Calculated properties

With GGA-PBE, we obtain for a (0001)-oriented surface of InScO$_3$ (R$\bar{3}$) (14.5 Å film) an average nearest-neighbour interatomic distance of 2.079 Å, an extent of the slab's atomic coordinates along the surface normal of 12.45 Å and a minimum distance between any two atoms of 2.004 Å. With LDA, we obtain for a (11$\bar{2}$0)-oriented surface of AlScY$_2$N$_4$ (R3m) (6.5 Å film) (remark: doubtful: it includes the strain energy of another functional's geometry) an E$_{surf}$ of 2.26 J/m^2. With GGA-PBE, we obtain for Be2SeS (P-4m2) a max. Γ phonon freq. (computed cell) of 632.2 1/cm and a ΔE$_{mix}$ vs. F$\bar{4}$3m BeSe and F$\bar{4}$3m BeS of 15.81 meV/atom. Calculations on a (11$\bar{2}$0)-oriented surface of ScTlCaN$_2$ (R3m) (6.8 Å film) with HSEsol yield an ionization potential of 4.18 eV. Calculations on Mo$_4$SSe$_4$Te$_3$ (Pm) with LDA yield a calculated E$_{gap}$ of 0.60 eV. With MACE-MPA-0 (machine-learned potential), we obtain for a substitutional B impurity at the C site (BC) in Sn$_2$CGe (Pmn2$_1$) (1 in 8) a substitution energy of -0.90 eV. With r²SCAN, we obtain for AlB$_3$N$_2$As$_2$ (Imm2) a calculated E$_{gap}$ of 0.33 eV. With GGA-PBE, we obtain for the (001) surface of NiFe (P2/m) (14.4 Å film) a magnetic moment of 1.66 μ_B/atom. With PET-MAD-S 1.6 (machine-learned potential), we obtain for a (11$\bar{2}$0)-oriented surface of Zn$_3$MgO$_4$ (P3m1) (4.9 Å film) an E$_{surf}$ of 1.30 J/m^2. Calculations on SnSi5C2 (Cm) with GGA-PBE yield a calculated E$_{gap}$ of 0.00 eV. Calculations on a neutral Ga vacancy (6-fold site) in Pt2Ga3 (P-3m1) (30-atom cell) with GGA-PBEsol yield an electronic density of states near the Fermi level (within about 0.4 eV) of 0.253 states/eV per atom. Calculations on a 2D form of Zr$_3$Cl$_2$F$_4$ with HSE06@PBE yield a calculated E$_{gap}$ of 1.94 eV.